Sc<sub>3</sub>SbSe<sub>6</sub> [C2/m] / HSE06 hybrid DFT / total magnetic moment per atom 0.0 μB/atom
NaCuCo2O4 [P-3m1], temperature: 300 / Boltzmann equation in PET-MAD, on a structure that the potential relaxed and DFT didn't / coherence fraction κ<sub>C</sub>/κ<sub>L</sub> at 300 K (MLIP, BTE) 0.00 % / relative contribution of four-phonon processes to the scattering of heat-carrying modes at 300 K, from the Boltzmann transport equation with a machine-learned potential 6.0 % / phonon MFP at 50% of cumulative κ<sub>L</sub> at 300 K from the Boltzmann transport equation with an MLIP 68.2 nm / phonon thermal conductivity along a at 300 K from the BTE with MLIP force constants 65.16 W/m·K / BTE-calculated LTC along the b axis at 300 K using a machine-learning force field (MLFF) 65.16 W/m·K / lattice contribution to the c-axis thermal conductivity at 300 K from Boltzmann transport theory with a machine learning potential (MLP) 16.42 W/m·K
Li2ZnTiO4 [Pmn21], temperature: 300 / Boltzmann equation in r2SCAN+U / average κ<sub>lat</sub> (r2SCAN+U, 300 K) 14.0 W/m·K / κ<sub>lat</sub> along the lowest-conductivity axis (T = 300 K, BTE, r²SCAN+U) 9.50 W/m·K / r2SCAN+U Boltzmann-transport phonon thermal conductivity anisotropy factor (highest/lowest direction) at T = 300 K 1.93 / mean phonon Γ/ω at 300 K (r2SCAN+U BTE) 1.12 % / proportion of κ<sub>lat</sub> due to intermode phonon tunnelling at 300 K (Boltzmann transport, r²SCAN+U) 1.96 %
AlSn<sub>6</sub>O<sub>8</sub> [F-43m] / Meep, on r2SCAN / WGP extinction ratio at 248 nm 21.3 dB / TM transmittance of the wire-grid polarizer at 248 nm 46 %
LiMg2SbP [Immm] / r2SCAN, from the optical spectrum / free-carrier plasma frequency ω<sub>p</sub> 3.73 eV
In4P2Te3 [Imm2], (110) surface / r2SCAN+rVV10 / surface energy σ 0.5 J m-2
BaLa4Si3O13 [P-3] / r2SCAN meta-GGA / theoretical density 5.38 g/cc / energy relative to competing phases -25 meV atom⁻¹ / crystal binding energy relative to isolated atoms 6.82 eV/atom
Ge<sub>2</sub>As<sub>3</sub>P [Cm], temperature: 900, bands: hse06, carriers: holes, doping: 19 / strained cells' levels (r2SCAN, without spin-orbit coupling) / DP constant for holes 1.0 eV
Zn<sub>2</sub>BiSb<sub>3</sub> [P2<sub>1</sub>/c] / strained cells' levels (r2SCAN, without spin-orbit coupling) / CBM deformation potential E<sub>def</sub> 2.4 eV
CoNiBe6 [P4/mmm] / r2SCAN meta-GGA / theoretical density 4.28 g/cc / energy relative to competing phases 61 meV atom⁻¹ / crystal binding energy relative to isolated atoms 4.22 eV/atom / density of states at the Fermi level 0.29 per eV per atom
CaTiAu2Sn2 [I-42d] / r2SCAN meta-GGA / calculated direct band gap 0.53 eV
GePS [P2221] / r2SCAN meta-GGA / theoretical density 3.10 g/cc / energy relative to competing phases -16 meV atom⁻¹ / crystal binding energy relative to isolated atoms 3.63 eV/atom
Cu<sub>2</sub>NiSnO<sub>4</sub> [P2/m] / r2SCAN+U / shear modulus G 50 GPa / Young modulus 135 GPa
Mg<sub>3</sub>GaO [Pm-3m] / GGA-PBEsol / theoretical density 3.45 g/cc / energy relative to competing phases 190 meV atom⁻¹ / density of states at the Fermi level 0.32 per eV per atom
Zn<sub>4</sub>Sb<sub>2</sub>Te<sub>3</sub> [P222<sub>1</sub>] / r2SCAN+rVV10 / total magnetic moment per atom 0.0 μB/atom
Co<sub>4</sub>Be<sub>17</sub>Al<sub>3</sub> [P-43m] / r2SCAN meta-GGA / mean atomic volume 9 Å³ per atom
NaSrTaWO6 [P4mm], (001) surface / r2SCAN meta-GGA / surface energy σ 1.2 J m-2
Li<sub>2</sub>MgB<sub>4</sub> [R-3m] / r2SCAN meta-GGA / formation energy from the elements -0.2 eV/atom
Li2PdSi [P42/mmc], (001) surface / r2SCAN meta-GGA / surface energy σ 0.9 J m-2
Ag2MgGeTe4 [I-42m], temperature: 300 / derived from AMSET without the carriers' screening of phonons (r2SCAN's bands fitted to HSE06's, with spin-orbit coupling), and from the phonons' Boltzmann equation (r2SCAN) / dimensionless figure of merit at 600 K, optimised over electron concentration, with the phonon thermal conductivity scaled from 300 K 0.71
TlCuO [I41/a], temperature: 900, bands: hse06, carriers: electrons, doping: 19 / r2SCAN's bands fitted to HSE06's (with spin-orbit coupling) / input bandgap (HSE06+SOC) 1.24 eV
Sc<sub>6</sub>Fe<sub>16</sub>Ga<sub>7</sub> [Fm-3m] / r2SCAN meta-GGA / total magnetic moment per atom 1.3 μB/atom
Ti<sub>4</sub>Ta<sub>2</sub>C<sub>5</sub> [C2/m] / r2SCAN meta-GGA / electron–phonon coupling constant times mean square phonon energy in r2SCAN 870 meV² / ω<sub>log</sub> (r2SCAN) 40.1 meV / thermodynamic critical field μ₀H_c(T = 0 K) 0 mT
MgFeV<sub>2</sub>O<sub>7</sub> [Cc] / r2SCAN+U / theoretical density 3.29 g/cc / energy relative to competing phases 16 meV atom⁻¹
Si<sub>17</sub>C<sub>18</sub> [Cm] / r2SCAN, of the electrons alone, at long wavelengths / refractive index 2.579 / optical birefringence 0.033
Li<sub>2</sub>MgNbO<sub>2</sub>F<sub>3</sub> [Imm2] / HSE06 hybrid DFT / calculated direct band gap 2.54 eV
tungstia (WO<sub>3</sub>) [P6<sub>3</sub>/m] / r2SCAN+U / static dielectric constant 9; vs experiment: WO3 (P21/c): static permittivity = 300
Ca<sub>3</sub>BC<sub>17</sub> [Amm2], spin-orbit: if heavy / linear response in r2SCAN / electron-phonon interaction constant λ 0.96
Hf<sub>4</sub>InGaC<sub>2</sub> [R3m] / r2SCAN meta-GGA / bulk modulus K 143 GPa
In<sub>2</sub>PS [P4/mmm] / r2SCAN meta-GGA / shear modulus G 45 GPa / Young modulus 113 GPa
Cs<sub>3</sub>KNa<sub>2</sub>Y<sub>2</sub>(O<sub>2</sub>)F<sub>10</sub> [Immm] / r2SCAN+rVV10 / total magnetic moment per atom 0.0 μB/atom
AgPtRhO<sub>4</sub> [P2/m], temperature: 300, mass of: Pt, mass: 48.0 / Boltzmann equation in the hybrid HSE06, with Pt's mass set to 48 / direction-averaged lattice thermal conductivity κ<sub>lat</sub> at 300 K from the HSE06 phonon BTE with one element's atomic mass altered 57.67 W/m·K / maximum directional κ<sub>lat</sub> at T = 300 K from the phonon BTE with HSE06 force constants and an artificial mass for one element 87.70 W/m·K / lattice thermal conductivity along the least conductive direction at 300 K (BTE, HSE06, atomic mass of one element changed) 24.11 W/m·K / lattice thermal conductivity anisotropy ratio κ<sub>max</sub>/κ<sub>min</sub> at 300 K (BTE, HSE06, one element's mass changed) 3.64 / isotopically pure κ<sub>lat</sub> at 300 K (orientational average, phonon BTE, HSE06, mass substitution on one element) 58.22 W/m·K / mean relative phonon linewidth at 300 K (BTE, HSE06, one element's mass changed) 1.00 %